First-principles data

* NbCoAl (Amm2, no. 38), +1% uniaxial strain parallel to [010]: DFT-PBE N(E) within ~0.4 eV of E_F 0.938 states/eV per atom
* SnC (R3m, no. 160): PET-MAD-S 1.6 (machine-learned potential) volume 16 A^3/atom